{"compound": "intermetallic BaIrNiZn", "space_group": "R3m", "system": "Mg dopant on a Zn site, 1 in 8", "method": "HISS", "DOS within ~0.4 eV of EF [states/eV per atom]": 0.374}
{"compound": "magnesium nickel arsenide Mg2Ni3As", "space_group": "R-3m", "system": "neutral As on the Ni site, 24-atom cell", "method": "r²SCAN-L", "DOS within ~0.4 eV of EF [states/eV per atom]": 0.462}
{"compound": "intermetallic NbMo15", "space_group": "Pm-3m", "system": "neutral Nb on the Mo site (site 1 of 4), 32-atom cell", "method": "r2SCAN", "DOS within ~0.4 eV of EF [states/eV per atom]": 0.532}
{"compound": "hafnium titanium molybdenum nitride Hf2TiMo3N6", "space_group": "P1", "system": "neutral vacant N site (site 1 of 2), 36-atom cell", "method": "r2SCAN", "DOS within ~0.4 eV of EF [states/eV per atom]": 0.336}
{"compound": "intermetallic Pd4Cu3Ga", "space_group": "I4/mmm", "method": "HSE06", "DOS within ~0.4 eV of EF [states/eV per atom]": 0.194}
{"compound": "Nb2V3Al", "space_group": "R-3m", "system": "neutral Nb vacancy, 24-atom cell", "method": "r2SCAN", "DOS within ~0.4 eV of EF [states/eV per atom]": 1.024}
{"compound": "Ti6CON", "space_group": "P42nm", "method": "HSE06", "DOS within ~0.4 eV of EF [states/eV per atom]": 0.350}
{"compound": "tantalum tungsten molybdenum nitride TaW4MoN6", "space_group": "P3m1", "method": "r²SCAN+D3(BJ)", "DOS within ~0.4 eV of EF [states/eV per atom]": 0.637}
{"compound": "AuNi5Te8", "space_group": "I-4m2", "system": "neutral Ni vacancy (6-fold site), 28-atom cell", "method": "TASK", "DOS within ~0.4 eV of EF [states/eV per atom]": 0.588}
{"compound": "intermetallic NbIr2", "space_group": "I4_1/amd", "method": "PBEsol", "DOS within ~0.4 eV of EF [states/eV per atom]": 0.610}
{"compound": "RhPd2In4", "space_group": "I4/mmm", "system": "neutral Rh-on-In antisite, 28-atom cell", "method": "PBEsol", "DOS within ~0.4 eV of EF [states/eV per atom]": 0.462}
{"compound": "intermetallic CaAuAl", "space_group": "Pnma", "system": "neutral Al on the Ca site, 24-atom cell", "method": "HLE17", "DOS within ~0.4 eV of EF [states/eV per atom]": 0.446}
{"compound": "NbMo2Pt", "space_group": "P42/mmc", "system": "Fe substituting for Mo, 1 in 16", "method": "PBEsol", "DOS within ~0.4 eV of EF [states/eV per atom]": 1.083, "spin polarisation near the Fermi level [%]": -3.99, "cell spin magnetic moment [μ_B]": 1.332, "largest atomic spin magnetic moment [μ_B]": 1.908}
{"compound": "zirconium tantalum carbide Zr3Ta5C8", "space_group": "C2/m", "system": "neutral Ta on the Zr site (site 2 of 2), 48-atom cell", "method": "r²SCAN+SOC", "DOS within ~0.4 eV of EF [states/eV per atom]": 0.269}
{"compound": "Au5Cu3", "space_group": "Cmmm", "system": "Ni substituting for Au (site 1 of 3), 1 in 20", "method": "PBEsol", "DOS within ~0.4 eV of EF [states/eV per atom]": 0.328}
{"compound": "Pd2Ag7", "space_group": "P-62m", "method": "PBEsol", "DOS within ~0.4 eV of EF [states/eV per atom]": 0.325}
{"compound": "Pb2CdSSe2", "space_group": "I4mm", "system": "neutral vacant S site, 30-atom cell", "method": "PBEsol", "DOS within ~0.4 eV of EF [states/eV per atom]": 0.067}
{"compound": "intermetallic PtPd4Ni4", "space_group": "I4/mmm", "method": "TM", "DOS within ~0.4 eV of EF [states/eV per atom]": 1.258, "spin polarisation near the Fermi level [%]": -60.22, "largest atomic spin magnetic moment [μ_B]": 0.904}
{"compound": "Zr3Ti3GeSi2", "space_group": "P31m", "system": "Ta dopant on a Ti site, 1 in 9", "method": "r2SCAN", "DOS within ~0.4 eV of EF [states/eV per atom]": 0.596}
{"compound": "intermetallic HfZrIrGa3", "space_group": "R3m", "method": "HSE06", "DOS within ~0.4 eV of EF [states/eV per atom]": 0.423}
{"compound": "intermetallic Ca3Zn", "space_group": "Cmcm", "system": "neutral vacant Ca site (6-fold site), 24-atom cell", "method": "PBEsol", "DOS within ~0.4 eV of EF [states/eV per atom]": 1.081}
{"compound": "BaHg2", "space_group": "Imma", "system": "neutral Ba vacancy, 24-atom cell", "method": "HSE06", "DOS within ~0.4 eV of EF [states/eV per atom]": 0.678}
{"compound": "BaSrMg4", "space_group": "F-43m", "system": "neutral Mg vacancy, 24-atom cell", "method": "PBEsol", "DOS within ~0.4 eV of EF [states/eV per atom]": 0.826}
{"compound": "intermetallic Rh3Co5", "space_group": "P2/m", "method": "PBEsol", "DOS within ~0.4 eV of EF [states/eV per atom]": 1.401, "spin polarisation near the Fermi level [%]": -26.25, "largest atomic spin magnetic moment [μ_B]": 1.795}
{"compound": "NbW2MoS8", "space_group": "Pmm2", "system": "neutral W vacancy (site 1 of 2), 24-atom cell", "method": "rev-vdW-DF2", "DOS within ~0.4 eV of EF [states/eV per atom]": 0.585}
{"compound": "Ni7As2Te", "space_group": "I4/mmm", "method": "LDA", "DOS within ~0.4 eV of EF [states/eV per atom]": 0.745}
{"compound": "RhPO5", "space_group": "C2/c", "system": "neutral native P interstitial, 28-atom cell", "method": "PBEsol", "DOS within ~0.4 eV of EF [states/eV per atom]": 0.292, "spin polarisation near the Fermi level [%]": -5.19, "cell spin magnetic moment [μ_B]": 0.818, "largest atomic spin magnetic moment [μ_B]": 0.230}
{"compound": "hafnium zirconium molybdenum carbide Hf2Zr2MoC5", "space_group": "R3m", "system": "neutral vacant Zr site (site 2 of 2), 30-atom cell", "method": "HSE06", "DOS within ~0.4 eV of EF [states/eV per atom]": 0.332}
{"compound": "intermetallic FeCo5Ga6", "space_group": "C2/m", "system": "Si dopant on a Ga site (next to 6 Co and 2 Fe), 1 in 12", "method": "PBEsol", "DOS within ~0.4 eV of EF [states/eV per atom]": 0.554}
{"compound": "intermetallic Ba8Rh3Ag", "space_group": "R-3m", "method": "PBEsol", "DOS within ~0.4 eV of EF [states/eV per atom]": 0.613}
{"compound": "SnSiS2Se2", "space_group": "P-1", "method": "LDA", "DOS within ~0.4 eV of EF [states/eV per atom]": 0.134}
{"compound": "Sb3Se4", "system": "sheet", "method": "PBEsol", "remark": "doubtful", "DOS within ~0.4 eV of EF [states/eV per atom]": 0.372}